First-principles data

| Crystal | System | Theory | Remark | Result |
|---|---|---|---|---|
| initially unpassivated, dimerized silicon (100) in the buckled p(2×2) structure, after adsorbing 10.2 fluorine atoms per nm² | reaction HF(g) → F(surface) + 1/2 H2(g), lateral cell area of 1.18 nm² | RPBE//r²SCAN+rVV10 | r2SCAN+rVV10 missed its lab check on metals; a rebuilt layer, which a real surface needn't reach | ΔEr averaged over coverage from 0 to this value -1.43 eV |
| initially clean Cu(100) after adsorption of 1.0 H atoms per nm² | reaction 1/2 H2(g) → H(surface), lateral cell area of 1.01 nm² | rev-vdW-DF2//r²SCAN+rVV10 | r2SCAN+rVV10 missed its lab check | ΔEr averaged over coverage from 0 to this value -0.10 eV |
| initially bare bixbyite Y2O3(111), after adsorbing 4.6 HCl per nm² | reaction HCl(g) → HCl(surface, split or whole), 1.94 nm² cell | RPBE//r²SCAN+rVV10 | not checked against measurements; a rebuilt layer, which a real surface needn't reach | ΔEr averaged over coverage from 0 to this value -1.71 eV; mean ΔE_rxn from 3.1 nm⁻² up to this coverage -1.08 eV |
| initially bare GaN(10-10), after adsorbing 6.1 HF per nm² | reaction HF(g) → HF(surface, split or whole), 0.99 nm² cell | HSE06//r²SCAN+rVV10 | not checked against measurements | ΔEr averaged over coverage from 0 to this value -2.62 eV; mean ΔE_rxn from 4.1 nm⁻² up to this coverage -2.40 eV |
| initially clean monoclinic HfO2(-111) with 0.8 O per nm² each replaced by 2 Br | reaction O(surface) + 2 HBr(g) → 2 Br(surface) + H2O(g), lateral cell area of 1.31 nm² | r²SCAN+rVV10 | not checked against measurements | ΔEr averaged over coverage from 0 to this value -2.49 eV |
| NiAl(110) surface carrying 17.3 adsorbed sulfur atoms per nm², with no adsorbates beforehand | reaction H2S(g) → S(surface) + H2(g), lateral cell area of 0.92 nm² | r²SCAN+rVV10 | this method missed its lab check; a rebuilt layer, which a real surface needn't reach; r2SCAN+rVV10's magnetism here may be an artefact | ΔEr averaged over coverage from 0 to this value -1.16 eV |
| initially clean Al(111) after adsorption of 1.2 N atoms per nm² | reaction NH3(g) → N(surface) + 3/2 H2(g), lateral cell area of 0.83 nm² | rev-vdW-DF2//r²SCAN+rVV10 | r2SCAN+rVV10 missed its lab check; a rebuilt layer, which a real surface needn't reach | ΔEr averaged over coverage from 0 to this value -0.40 eV |
| initially bare AlN(10-10), after replacing 2.2 N per nm² by 3 Cl each | reaction N(surface) + 3/2 Cl2(g) → 3 Cl(surface) + 1/2 N2(g), 0.93 nm² cell | r²SCAN+rVV10 | not checked against measurements | ΔEr averaged over coverage from 0 to this value -7.03 eV |